| formula | space group | case | method | volume per atom [Å³ per atom] |
|---|---|---|---|---|
| AgAuS2 | C2/m | -1% uniaxial strain along [100] | r2SCAN+D3(BJ) | 19.9 |
| InBi3Ta4O16 | P1 | - | GGA-PBEsol | 13.0 |
| HfIrCuAl | No. 216 | - | r²SCAN | 15.3 |
| NbMoCN | P-6m2 | - | PET-OMat-S (machine-learned potential) | 10.9 |